DFT results

With r²SCAN, we obtain for Hf2GeAs [P4/mmm] an abs(CQ) for As of 3.64 MHz and a highest zero-field quadrupole resonance frequency of the As nuclei of 1.82 MHz. With r²SCAN, we obtain for CaMgNi2Ge2 [P-3m1] an abs(CQ) for Mg of 7.00 MHz, a highest zero-field quadrupole resonance frequency of the Mg nuclei of 2.10 MHz, an EFG Vzz (Ni) of 2.04 ×10²¹ V/m², a ηQ(Ni) of 0.00, an abs(CQ) for Ni of 8.00 MHz and a highest zero-field quadrupole resonance frequency of the Ni nuclei of 4.00 MHz. Calculations on Cs2NaLi2I5 [C2/m] with r²SCAN+rVV10 yield an abs(CQ) for Na of 0.263 MHz, a highest zero-field quadrupole resonance frequency of the Na nuclei of 0.149 MHz, an EFG Vzz (Li) of 0.026 ×10²¹ V/m², a ηQ(Li) of 0.19, an abs(CQ) for Li of 0.025 MHz and a highest zero-field quadrupole resonance frequency of the Li nuclei of 0.013 MHz. With r²SCAN+rVV10, we obtain for C18H14BrNO2 [P-1] an abs(CQ) for Br of 545 MHz and a highest zero-field quadrupole resonance frequency of the Br nuclei of 273 MHz. With r²SCAN+U, we obtain for Sr2BiFeO6 [P2_1/c] an abs(CQ) for Bi of 22.6 MHz, a highest zero-field quadrupole resonance frequency of the Bi nuclei of 3.74 MHz, an EFG Vzz (Fe) of 0.27 ×10²¹ V/m² and a ηQ(Fe) of 0.44. With r²SCAN+rVV10, we obtain for C8H7BaNO5 [P-1] an abs(CQ) for N of 3.99 MHz and a highest zero-field quadrupole resonance frequency of the N nuclei of 3.34 MHz. Calculations on Cu2ZnSnSe3S [Cm] with r²SCAN yield an abs(CQ) for S of 16.8 MHz and a highest zero-field quadrupole resonance frequency of the S nuclei of 8.59 MHz. Calculations on Hf2BiAs [R3m] with r²SCAN yield an abs(CQ) for As of 4.65 MHz and a highest zero-field quadrupole resonance frequency of the As nuclei of 2.33 MHz. Calculations on Sr2Cu3O4Br2 [I4/mmm] with r²SCAN+U yield an abs(CQ) for O of 4.85 MHz, a highest zero-field quadrupole resonance frequency of the O nuclei of 1.34 MHz, an EFG Vzz (Br) of 2.40 ×10²¹ V/m², a ηQ(Br) of 0.00, an abs(CQ) for Br of 17.9 MHz and a highest zero-field quadrupole resonance frequency of the Br nuclei of 8.95 MHz. Calculations on ZrTaCu2Ge4 [P4mm] with r²SCAN yield an abs(CQ) for Ta of 747 MHz, a highest zero-field quadrupole resonance frequency of the Ta nuclei of 160 MHz, an EFG Vzz (Cu) of 1.81 ×10²¹ V/m², a ηQ(Cu) of 0.01, an abs(CQ) for Cu of 9.63 MHz and a highest zero-field quadrupole resonance frequency of the Cu nuclei of 4.81 MHz. With r²SCAN, we obtain for EuNbF6 [R-3m] an abs(CQ) for Nb of 91.9 MHz, a highest zero-field quadrupole resonance frequency of the Nb nuclei of 15.3 MHz, an EFG Vzz (F) of 5.98 ×10²¹ V/m² and a ηQ(F) of 0.41. With r²SCAN, we obtain for CsTh2(PO4)3 [C2/c] an abs(CQ) for Th of 1703 MHz and a highest zero-field quadrupole resonance frequency of the Th nuclei of 510 MHz. Calculations on CaMnRhAs2 [I-4m2] with r²SCAN yield an abs(CQ) for Mn of 11.8 MHz, a highest zero-field quadrupole resonance frequency of the Mn nuclei of 3.50 MHz, an EFG Vzz (Rh) of 3.24 ×10²¹ V/m², a ηQ(Rh) of 0.31, an EFG Vzz (As) of -12.4 ×10²¹ V/m² and a ηQ(As) of 0.48. Calculations on LaMgAg2 [Amm2] with r²SCAN yield an abs(CQ) for La of 9.84 MHz and a highest zero-field quadrupole resonance frequency of the La nuclei of 2.05 MHz. Calculations on C10H12N2O6SZn [C2/c] with r²SCAN+rVV10 yield an abs(CQ) for Zn of 23.4 MHz, a highest zero-field quadrupole resonance frequency of the Zn nuclei of 6.94 MHz, an EFG Vzz (S) of -0.93 ×10²¹ V/m², a ηQ(S) of 0.65, an abs(CQ) for S of 1.56 MHz and a highest zero-field quadrupole resonance frequency of the S nuclei of 0.832 MHz. Calculations on NaCaMgFeSi4O12 [C2] with r²SCAN+U yield an abs(CQ) for Ca of 4.65 MHz, a highest zero-field quadrupole resonance frequency of the Ca nuclei of 0.964 MHz, an EFG Vzz (Mg) of 0.24 ×10²¹ V/m², a ηQ(Mg) of 0.55, an abs(CQ) for Mg of 1.16 MHz and a highest zero-field quadrupole resonance frequency of the Mg nuclei of 0.330 MHz. With r²SCAN, we obtain for ZrNbAg2Ge4 [P4mm] an abs(CQ) for Nb of 19.4 MHz, a highest zero-field quadrupole resonance frequency of the Nb nuclei of 3.23 MHz, an EFG Vzz (Ag) of 3.45 ×10²¹ V/m² and a ηQ(Ag) of 0.01. Calculations on Ca3Ag3Sb2As [P-62m] with r²SCAN yield an abs(CQ) for As of 109 MHz and a highest zero-field quadrupole resonance frequency of the As nuclei of 54.7 MHz. With r²SCAN+U, we obtain for RaGdCuO2(BO3) [P4bm] an abs(CQ) for B of 2.74 MHz and a highest zero-field quadrupole resonance frequency of the B nuclei of 1.37 MHz. With r²SCAN, we obtain for LiBaBO3 [P2_1/c] an abs(CQ) for Ba of 51.2 MHz, a highest zero-field quadrupole resonance frequency of the Ba nuclei of 26.5 MHz, an EFG Vzz (B) of 2.64 ×10²¹ V/m², a ηQ(B) of 0.08, an abs(CQ) for B of 2.59 MHz and a highest zero-field quadrupole resonance frequency of the B nuclei of 1.30 MHz. Calculations on Y4MgRuCu2 [R-3m] with r²SCAN yield an abs(CQ) for Ru of 51.5 MHz, a highest zero-field quadrupole resonance frequency of the Ru nuclei of 15.4 MHz, an EFG Vzz (Cu) of -0.29 ×10²¹ V/m², a ηQ(Cu) of 0.00, an abs(CQ) for Cu of 1.53 MHz and a highest zero-field quadrupole resonance frequency of the Cu nuclei of 0.765 MHz. With r²SCAN+rVV10, we obtain for Cs6Au3I2Br [C2/m] an abs(CQ) for Br of 8.34 MHz and a highest zero-field quadrupole resonance frequency of the Br nuclei of 4.18 MHz. With r²SCAN, we obtain for SrMgSi [P63/mmc] an abs(CQ) for Mg of 18.0 MHz, a highest zero-field quadrupole resonance frequency of the Mg nuclei of 5.39 MHz, an EFG Vzz (Si) of 0.90 ×10²¹ V/m² and a ηQ(Si) of 0.00. Calculations on Sc3MnCu2 [P4/mmm] with r²SCAN yield an abs(CQ) for Cu of 1.48 MHz and a highest zero-field quadrupole resonance frequency of the Cu nuclei of 0.753 MHz.